Measurements on unstrained AlN (phase not stated) find a band gap of 6.2 eV (298 K, second group's measurement, ±0.1 eV, optical absorption). When rock-salt AlN (uniaxial strain ∥ [001]: +0.75%) is calculated with DFT (r2SCAN), the calculated energy gap is 5.4 eV.
We ran WC on Cs2AuBi (Cmcm) (+3% equibiaxial strain in (001)) and found that its calculated energy gap is 0.7 eV.
We ran DFT (PBEsol) on Ba3MoO6 (C2/m) (+2.25% shear deformation between [100] and [010]) and found that its calculated energy gap is 2.0 eV.
When Na2SrBe2F8 (R-3m) is calculated with DFT (r2SCAN), the calculated energy gap is 8.1 eV.
We ran DFT (r2SCAN) on CdGa4Sb4Se (R3m) (-0.8% biaxial strain in the (0001) plane) and found that its calculated energy gap is 0.4 eV.
When Ba2PdSe (R-3m) is calculated with rMS-RPBEl, the calculated energy gap is 1.1 eV.
When KNbO3 (Amm2) (+1.5% shear strain between [001] and [100]) is calculated with revPBE0 (remark: doubtful: the cells may differ in a second way, such as a distortion that only some of them made, so their differences needn't come from the stated change), the calculated energy gap is 4.4 eV.
We ran DFT (r2SCAN) on Au5Co (Cmmm) (NM calculation) and found that its calculated energy gap is 0.0 eV.
We ran hybrid DFT (HSE06) on SrCuGa (P63/mmc) and found that its calculated energy gap is 0.0 eV.
We ran HSE03 on BaAg2PbSi (I4mm) and found that its calculated energy gap is 0.0 eV.
When CsRbK2Sr4Bi4 (I4mm) (-1.6% equibiaxial strain in (001)) is calculated with hybrid DFT (HSE06), the calculated energy gap is 1.2 eV.
When ordered Sc0.5In0.5N (P3m1) (uniaxial strain ∥ [0001]: -2.4%) is calculated with WC, the calculated energy gap is 0.9 eV.
We ran DFT (PBEsol) on W2Ru4IrPt (C2) (Amm2-ordered) and found that its calculated energy gap is 0.0 eV.
We ran DFT (LDA) on Cs2RbAsF6 (Fm-3m) and found that its calculated energy gap is 4.4 eV.
When TaNb3Pt2Si4 (Cm) (on the lattice of TaNb3Ni2Si4) is calculated with DFT (PBEsol), the calculated energy gap is 0.0 eV.
When Zr2CoNi (Amm2) (-2% uniaxial strain along [001]) is calculated with vdW-DF-C09, the calculated energy gap is 0.0 eV.
When Pt3Cu2 (R-3m) is calculated with hybrid DFT (HSE06), the calculated energy gap is 0.0 eV.
We ran HISS on Y5ScRh3Pd3 (Imm2) and found that its calculated energy gap is 0.0 eV.
When C9H8ClNO3 (P-1) is calculated with DD-RSH-CAM, the calculated energy gap is 6.3 eV.
When AgPd2Zn (Fm-3m) (on the lattice of MgPd2Zn) is calculated with HSEsol, the calculated energy gap is 0.0 eV.
We ran hybrid DFT (HSE06) on Be3Zn3S4Te2 (P3m1) and found that its calculated energy gap is 2.4 eV.
We ran DFT (r2SCAN) on PtIr3Al4 (Im-3m) and found that its calculated energy gap is 0.0 eV.
When NaFeSb2O6 (R3) (with the lattice vectors of NaFeBi2O6) is calculated with v2-sregTM, the calculated energy gap is 0.4 eV.
We ran DFT (LDA) on Mg6BiSbN (F-43m) and found that its calculated energy gap is 0.0 eV.
When C16H30Si2 (P-1) (pressurized to 1.5 GPa) is calculated with sX-LDA, the calculated energy gap is 4.3 eV.
We ran GW (G0W0 from HSE06) on SrMnWO6 (P312) and found that its calculated energy gap is 4.3 eV.
We ran B3LYP on YAuOS (Cmme) (+2% biaxial strain in the (001) plane) and found that its calculated energy gap is 1.7 eV.
We ran GW (G0W0 from HSE06) on CsNa2Sb (Fm-3m) and found that its calculated energy gap is 1.8 eV.
When Li5AgS4 (C2/m) is calculated with DFT (LDA) (remark: doubtful: the gap is so narrow that the bands may be crossed or inverted), the calculated energy gap is 0.1 eV.
When LiLa2TaO6 (P21/c) (+2.4% shear strain between [100] and [010]) is calculated with DD-RSH-CAM, the calculated energy gap is 6.9 eV.
We ran hybrid DFT (HSE06) on Sr2SnSb2 (Immm) and found that its calculated energy gap is 0.0 eV.
Measurements on WO3 (P21/c) find a band gap of 2.8 eV (n-type). When ReO3-type WO3 (pressurized to 20 GPa) is calculated with hybrid DFT (HSE06), the calculated energy gap is 1.8 eV.